Computed values

## WIrCo2 (space group Cmcm)
HSE06 results
net spin moment: 0.54 μB/atom

## Y2Rh2Au (space group P4/mbm)
MACE-MPA-0 (machine-learned potential) results
cell volume per atom: 20.6 Å³ per atom